Computed values

| crystal | case | functional | remark | core-level Zr 3d5/2 binding energy (from the vacuum level of the adsorbate-free surface, calibrated to one measured line) [eV] |
|---|---|---|---|---|
| pristine (1̄11) facet of m-ZrO₂ | surface Zr atom (bonded to 6 O, and to Cl of the adsorbate; 1.4 Å below the adsorbate-free surface's top heavy atom) beside intact adsorbed SiH2Cl2, areal coverage of 0.75 per square nanometer | PBEsol ΔSCF on r²SCAN+rVV10 geometries | its lab check passed, but had no case like this; its calibration, in a metal, may not carry over; at best metastable, as a reacted form is lower; less sure for a transition metal in a compound | 186.51 |